Simulation summary

Formula, Space group, System, Method, Remark, Solute–vacancy binding enthalpy at 0 K (positive when the pair is bound) [eV]
NiAl, Pm-3m, "Au migration by the vacancy mechanism, on Al's site, paired with a vacancy of Al", PBEsol on r²SCAN geometries, not checked against measurements, 0.31